r2SCAN on r2SCAN+rVV10 geometries gives a surface Al atom (bonded to 5 O; 2.4 Å below the adsorbate-free surface's top heavy atom) beside reacted AlMe2Cl (split into C2H6Al (on Al and O) and Cl (on Al)) on pristine surface of amorphous Al₂O₃ (θ = 0.90 nm⁻²) (remark: one small patch, and a learned potential made the glass; other products may be lower) an initial-state Bader charge of Al (no core hole) of 2.51 e and an Al Bader charge (core-hole state, incl. hole charge) of 2.97 e.